Calculated properties

We ran RPBE on r2SCAN geometries on slip on (011) with slip vector [100] in tetragonal MoSi2 (No. 139) (interplanar spacing at the slip plane 0.97 Å, 2% biaxial tensile strain in the slip plane) (remark: not checked against measurements) and found that its unstable stacking-fault energy, relaxed only along the normal is 1673 mJ/m².

When slip by 1/3[11-20] on (0001) in V2AlC (P63/mmc) (between atomic planes 2.16 Å apart) is calculated with DFT (r2SCAN) (remark: not checked against measurements; this method probably overstates the magnetism), the unstable stacking-fault energy, relaxed only along the normal is 1783 mJ/m², the normalised shear displacement at the peak of the γ-line, out-of-plane relaxation only is 0.5 and the ideal shear strength (atoms relaxed only normal to the slip plane) is 19.66 GPa.